Simulation summary

* tetragonal Nb4N3 in I4/mmm, point defect Mg_i: optB86b-vdW on r²SCAN geometries (remark: not checked against measurements) solution energy of Mg relative to bulk Mg 6.59 eV
* rutile (titanium dioxide), point defect F_O, N↑ − N↓ equivalent to 0 μB at q = +1 and 1 μB at q = 0: HSE06 (remark: depends on the cell's size; such values missed their lab check) lattice relaxation energy in charge state +1, starting from the relaxed structure of charge state 0 1.07 eV, Huang-Rhys parameter for charge state +1, from the relaxed geometry of charge state 0 29, effective phonon frequency ħΩ for charge state +1 in the +1/0 configuration coordinate diagram 31 meV, effective phonon frequency ħΩ for charge state 0 in the +1/0 configuration coordinate diagram 29 meV
* MoSi2 in I4/mmm, interstitial Sb: RPBE on r²SCAN geometries (remark: not checked against measurements; may not be converged with the cell's size; it pushes an atom of Si off its site) solution energy of Sb relative to bulk Sb 7.23 eV
* 4H-silicon carbide, point defect Mo_i, 4H polytype, charge +1, spin 1/2, about C3v symmetry, nucleus: Si with 4 C at 1.86 to 1.89 Å, 4.91 Å from the atom with the most spin, mean of 3 alike: DD-PBE0 on HSE06 geometries (remark: the isotropic part lacks core polarization) ²⁹Si isotropic hf coupling (Axx + Ayy + Azz)/3 -5.92 MHz, silicon-29 dipolar hyperfine coupling constant (A∥ − A_iso)/2 -0.38 MHz
* AlEt3 adsorbed on α-cristobalite SiO2(101) with 4.9 F per nm², coverage 0.61 per nm², intact: RPBE-D3//r²SCAN+rVV10 (remark: not checked against measurements; counts from the monomer, though the vapour can be largely dimers) ΔE_ads (negative means binding) -0.54 eV
* Rh(111) with no preadsorbed species, band of the antisymmetric N-C stretch of CH3 bonded to N (mixed with the rock of CH3 bonded to N; the higher in wavenumber of 2 such; one mode per cell) at the reacting site before the step NMe2* + H* → HNMe2 (earlier: HNMe2 dissociates at a bond to H), 1.0 nm² surface cell: PBEsol (remark: not checked against measurements) infrared band strength per cell for out-of-plane polarisation 0.0 km/mol
* conversion of NH3* and I* to NH2* and HI* on the Si-terminated (210) facet of HfSi (unit cell with b < c < a): r²SCAN+rVV10//rev-vdW-DF2 (remark: the same calculation in rev-vdW-DF2 missed its lab check; a lower minimum lies just before the saddle) ΔE‡ from the separately adsorbed reactants 1.89 eV
* SiBrI3* ⟶ SiI3* + Br* on the Si-terminated ZrSi2(021) surface (c < a < b): r²SCAN+rVV10//rev-vdW-DF2 (remark: the same calculation in rev-vdW-DF2 missed its lab check; the surface itself rearranges; only an estimate, as no saddle converged) TS energy vs. gas-phase reactant -0.56 eV
* ferroelectric orthorhombic hafnium oxide, point defect La_Hf, N↑ − N↓ equivalent to 3 μB at q = +2 and 2 μB at q = +1: DD-r²SCAN (remark: the same atoms are lower as another defect; the spin is unsure; such values missed their lab check) effective phonon frequency ħΩ for charge state +2 in the +2/+1 configuration coordinate diagram 29 meV, lattice relaxation energy in charge state +1, starting from the relaxed structure of charge state +2 1.56 eV, Huang-Rhys parameter for charge state +1, from the relaxed geometry of charge state +2 44, effective phonon frequency ħΩ for charge state +1 in the +2/+1 configuration coordinate diagram 31 meV, full width at half maximum of the emission band at 0 K for electron capture at charge +2 0.63 eV
* non-crystalline In–Ga–Zn oxide with [In]:[Ga]:[Zn] = 10:1:1, Ga atom (with a share of the trapped electrons; neighbours O at 1.85, 1.90 and 1.94 Å; nearest metal Ga at 2.67 Å; 1.68 Å from the defect) at an O vacancy (charge 0; the missing O was bonded to 2 Ga and 1 Zn; nearest metals Ga at 1.5 Å, Ga at 1.7 Å, Zn at 2.1 Å, Ga at 3.2 Å and In at 3.5 Å): r2SCAN (remark: such values missed their lab check; a learned potential made the glass; it may ionize in a larger cell) ⁷¹Ga quadrupolar coupling constant C_Q 18.4 MHz, asymmetry parameter η of the electric field gradient tensor 0.56
* gaseous NHCl, name: chlorohydridonitrogen: G0W0@ωB97X-D3(BJ)//ωB97X-D3(BJ) (remark: not checked against measurements) binding energy of occupied level 13, counted from the highest, with levels of like energy grouped 30.0 eV
* InGaZnO4 glass, reaction Ga-O + NH3 → Ga-NH2 + H-O of one molecule with one Ga-O bond, single Ga–O bond (1.91 Å) selected for a low-lying transition state, with the Ga under attack coordinated by 5 O and the leaving O coordinated by 2 Ga + 1 In, angles to the bond 104° and 105°, product state: r²SCAN+rVV10 (remark: a learned potential made the glass; other bonds change too) leaving-group distance d(Ga–O_lg) at the attacked Ga 2.82 Å, distance from the molecule-derived N to the attacked Ga site 2.01 Å, distance between the attacking molecule's nitrogen and the transferring hydrogen 3.63 Å, interatomic distance between the departing O and the migrating H 0.99 Å
* atomic Cl on the Co/Si-terminated CoSi2(110) surface, 1.2 Cl atoms/nm², most stable site: rev-vdW-DF2 largest host-lattice atomic displacement u_max 0.14 Å, energy penalty for host lattice deformation 0.13 eV
* amorphous gallium zinc oxide with an atomic Ga:Zn ratio of 5:1, O atom (bonded to 3 Ga; 2.77 Å from the defect) (the higher in coupling of 2 such) at an O vacancy holding one H (charge +1; as H on metal; the missing O was bonded to 2 Ga and 1 Zn; nearest metals Ga at 2.0 Å, Ga at 2.0 Å, Zn at 2.6 Å, Ga at 3.1 Å and Ga at 3.3 Å): r2SCAN (remark: such values missed their lab check; a learned potential made the glass) ¹⁷O C_Q 6.17 MHz, asymmetry parameter η of the electric field gradient tensor 0.13
* zinc blende gallium phosphide, Te_P-Mg_Ga associate, charge 0, atom: Ga with 3 P at 2.33 to 2.34 Å and 1 Te at 2.61 Å, 2.6 Å from the defect: r²SCAN ΔSCF (remark: such values missed their lab check, which had only other elements; one k-point can split like atoms by about 0.3 eV) Ga 2p core-level shift (CLS) referenced to the ideal bulk crystal 0.24 eV, initial-state contribution to the Ga 2p core-level shift relative to the perfect crystal 0.26 eV, core-hole screening component of the gallium 2p XPS chemical shift vs. the defect-free crystal -0.02 eV
* monoclinic zirconia in P21/c, Si_Zr-Ge_Zr associate, charge +1, spin 1/2, about C1 symmetry, nucleus: Zr with 7 O at 2.04 to 2.29 Å, 2.19 Å from the atom with the most spin: DD-PBE0 on HSE06 geometries ⁹¹Zr nuclear quadrupole coupling constant (NQCC) -30.0 MHz, Voronoi atomic spin population ρ -0.003 electrons